DFT results

Task: estimate the OFR2 result for ZrPtCu2 (space group P4/mmm).
Answer: E_form -0.30 eV/atom

Task: estimate the GGA-PBEsol result for Cs3RbN6I2 (space group P4).
Answer: E_form -0.71 eV/atom

Task: estimate the r²SCAN+D3(BJ) result for Y₅N₄ (space group R3̄m).
Answer: E_form -1.81 eV/atom

Task: estimate the r²SCAN+SOC result for W₂Si (space group I4/mcm).
Answer: E_form -0.12 eV/atom

Q: What does r²SCAN+SOC give for ZrTa₃Al₂ (space group Fmm2)?
A: The E_form is -0.23 eV/atom.

Task: estimate the r²SCAN+D3(BJ)-ATM result for Hf₃CN₂ (space group P6̄2m).
Answer: E_form -1.15 eV/atom

Q: What does r²SCAN give for SrMg₂Pd (space group R3m)?
A: The E_form is -0.35 eV/atom.

Q: What does r²SCAN give for LiInTe2 (space group P-3m1)?
A: The E_form is -0.67 eV/atom.

Task: estimate the RPA@PBEsol result for Fe₂Al₃ (space group P3̄m1) (remark: not the ground state; doubtful: it includes the strain energy of another functional's geometry).
Answer: E_form -0.21 eV/atom

Q: What does SCAN give for La₂TaNb₃Ir₄ (space group C222) (remark: doubtful: it includes the strain energy of another functional's geometry)?
A: The E_form is -0.75 eV/atom.

Q: What does DFT-LDA give for Rb₂Cu₂OSe (space group Amm2)?
A: The E_form is -0.83 eV/atom.

Q: What does MS0 give for Hf₂Sn (space group P6₃/mmc)?
A: The E_form is -0.38 eV/atom.

Task: estimate the HSE result for MoPt2-type CrNi₂.
Answer: E_form 0.54 eV/atom

Q: What does r²SCAN give for NbCu₅ (space group F4̄3m)?
A: The E_form is 0.10 eV/atom.

Task: estimate the r²SCAN+rVV10 result for PdNi₂Al (space group P4/mmm).
Answer: E_form -0.45 eV/atom

Task: estimate the GGA-PBEsol result for Al₄PAs₃ (space group R3m).
Answer: E_form -0.46 eV/atom